Calculated properties

cubic Pt6TbZr (space group Fm-3m)
functional: phonons alone in r2SCAN, at 300 K
electron λ_mfp (300 K, r2SCAN): 24.5 nm

cubic BaO3Ti
functional: DFT-r2SCAN
magnetic moment per atom: 0.00 μB per atom

tetragonal AgBe2GaSe4 (space group I-42m)
functional: Boltzmann equation in r2SCAN
proportion of κL due to wave-like phonon tunnelling at 300 K (Boltzmann equation, r2SCAN): 1.63 %
ratio of κL in the most conductive direction to that in the least conductive at 300 K (Boltzmann transport, r²SCAN): 1.26
minimum principal component of κph(300 K) from the BTE at the r²SCAN level: 4.77 W/m-K
mode-averaged phonon linewidth normalized by frequency at 300 K with the r2SCAN meta-GGA: 1.1 %
r2SCAN BTE lattice thermal conductivity at 300 K, averaged over x, y and z: 5.60 W/m-K

monoclinic Fe3S2Se4 (space group Pm)
functional: DFT-r2SCAN
ρ_calc: 6.52 g/cc
signed distance to the hull of all other phases (positive above): 47 meV atom⁻¹
cohesive energy Ec: 3.68 eV/atom